Ti₂N [P4₂/mnm], bound S–vacancy pair, with the vacancy on the Ti site, | r2SCAN+rVV10 on rescaled r2SCAN geometries (remark: not checked against measurements; the lowest interstitial has a host atom off its site, which may take a high barrier to reach; in the undisturbed crystal it would dissolve less, bind to vacancies more strongly and perhaps move faster) | log₁₀ c_v for 50% S trapping at 100 °C (c_v in vacancies per host atom): -19.7 | log₁₀ c_v for 50% S trapping at 400 °C (c_v in vacancies per host atom): -11.0 | log₁₀ c_v for 50% S trapping at 800 °C (c_v in vacancies per host atom): -7.0